DFT results

Within r2SCAN+rVV10, the band of the bend of OH bonded to Si (mixed with the Si-O stretch of OH bonded to Hf and Si; motion of the slab's own bonds; one mode per cell) at the reacting site after the step O-Hf(OMe)3* + H2S → O-Hf(OMe)2(SH)* + MeOH (earlier: Hf(OMe)4 monomer binds at O-H and loses OMe as MeOH) on (101)-oriented alpha-cristobalite SiO2 with 4.9 Q3 Si-OH surface sites per nm² (in-plane cell area of 1.6 nm²) (remark: such values missed their lab check in r2SCAN+rVV10; the product may have lower forms; less sure, as it couples to atoms that were held) is found to have a wave number (harmonic) of 850 1/cm.